S→Al substitution (S in place of Al) at the Σ3 (111)[1-10] symmetric tilt GB in CsCl-structure IrAl, substituting on the most open Al site, one solute atom per 0.62 nm²; r2SCAN (remark: not checked against measurements); energy change on moving the solute from a substitutional site in bulk IrAl to the segregation site -2.22 eV
S substituting for Ir at the metastable form of the coincidence interface of IrAl(110) with O-terminated α-quartz SiO2(0001), substituting on the most open Ir site, one solute atom per 1.27 nm², matched at 10:6 surface cells, rotated by 0°, SiO2 strained by 1.4% and -0.6%; r2SCAN (remark: not checked against measurements; an idealized interface, with no sites tried inside the SiO2; the partner has distorted; the clean interface may be only metastable; the host has moments that may be an artifact); energy change on moving the solute from a substitutional site in bulk IrAl to the segregation site -5.08 eV